- HfZrO4 [Pc], N interstitial defect, spin-polarized, total moment 0 μB at charge state +3 and 1 μB at charge state +2, not the lowest-energy structure but a metastable one at charge state +2: HISS configuration-coordinate difference ΔQ between the q = +3 and q = +2 equilibrium geometries 6.73 amu^½ Å, peak atomic displacement for the +3/+2 charge-state pair 1.03 Å
- diamond cubic Si [Fd-3m], Sn on Si's site next to interstitial N, net spin 0 μB at charge +1 and 1 μB at charge 0: HSE06 configuration-coordinate difference ΔQ between the q = +1 and q = 0 equilibrium geometries 1.55 amu^½ Å, peak atomic displacement for the +1/0 charge-state pair 0.08 Å
- wurtzite AlN, pair made of a Ti dopant on an Al site and a H interstitial defect, spin-polarized, total moment 0 μB at charge state +2 and 1 μB at charge state +1, not the lowest-energy structure but a metastable one at charge state +2: DD-r²SCAN (remark: one charge is never the lowest (negative U); the pair isn't bound at some charges) configuration-coordinate difference ΔQ between the q = +2 and q = +1 equilibrium geometries 1.26 amu^½ Å, peak atomic displacement for the +2/+1 charge-state pair 0.11 Å